First-principles data

Calculations on V_{Al}^{×} (site 1 of 2) in Al4In7GaN12 [No. 156] (24 atoms per supercell, pure elements as reference) with DFT-r2SCAN yield a formation energy of 8.01 eV. With DFT-PBE, we obtain for Sn_{i}^{×} in CoSn2 (cobalt distannide) [No. 140] (24-atom supercell, Sn-rich conditions) a formation energy of 4.65 eV. Calculations on a neutral O vacancy (site 1 of 2) in Li2TaNbO6 [R3] (40-atom cell, from the pure elements) with WC (remark: doubtful: it includes the strain energy of another functional's geometry) yield a formation energy of 6.48 eV. Calculations on V_{Si}^{×} in 2H-silicon carbide [No. 186] (48-atom supercell, C-rich conditions) with MACE-MPA-0 (machine-learned potential) yield a formation energy of 5.34 eV. Calculations on V_{Mo}^{×} in MoAl5 [No. 182] (48-atom supercell, Al-rich conditions) with DFT-r2SCAN yield a formation energy of 1.70 eV. With PET-MAD-S 1.6 (machine-learned potential), we obtain for a neutral H interstitial in SiSn [P1] (32-atom cell, Si-rich) a formation energy of 1.17 eV. With r²SCAN+D3(BJ)-ATM, we obtain for V_{Ti}^{×} in Ba2ZrTiO6 [No. 99] (40 atoms per supercell, pure elements as reference) a formation energy of 16.95 eV. With SevenNet-0 (machine-learned potential), we obtain for Zn_{i}^{×} in Zn5SSe4 [No. 8] (30 atoms per supercell, pure elements as reference) a formation energy of 1.77 eV. Calculations on a neutral Ga-on-P antisite (next to 1 Al and 3 Ga) in Al2GaP3 [P3m1] (24-atom cell, from the pure elements) with MACE-MPA-0 (machine-learned potential) yield a formation energy of 1.80 eV. With SevenNet-0 (machine-learned potential), we obtain for Si_{Ge}^{×} in Y2GeSiO7 [No. 8] (55 atoms per supercell, pure elements as reference) a formation energy of -3.43 eV. Calculations on a neutral In vacancy (site 1 of 2) in InAl2Sb3 [P1] (24-atom cell, from the pure elements) with SCAN (remark: doubtful: it includes the strain energy of another functional's geometry) yield a formation energy of 2.80 eV. Calculations on V_{Al}^{×} (next to 6 Al and 4 Pt) in Pt2CuAl6 [No. 164] (36 atoms per supercell, pure elements as reference) with DFT-r2SCAN (remark: doubtful) yield a formation energy of 2.62 eV. With MACE-MPA-0+D3(BJ) (machine-learned potential), we obtain for V_{Cd}^{×} in cubic cadmium stannate (28 atoms per supercell, pure elements as reference) a formation energy of 4.74 eV. With PBE+rVV10L, we obtain for Si_{Co}^{×} in Co2NiSi6 [No. 139] (45 atoms per supercell, pure elements as reference) (remark: doubtful: it includes the strain energy of another functional's geometry) a formation energy of 2.85 eV. Calculations on Ga_{Al}^{×} in Ga2AlAs3 [No. 156] (24 atoms per supercell, pure elements as reference) with vdW-DF (remark: doubtful: it includes the strain energy of another functional's geometry) yield a formation energy of 0.57 eV. Calculations on V_{Se}^{×} (site 1 of 3) in Sn2PtS3Se3 [No. 8] (36 atoms per supercell, pure elements as reference) with rVV10 (remark: doubtful: it relaxed to a cell whose proportions differ from the given one's by over 8%) yield a formation energy of 1.47 eV.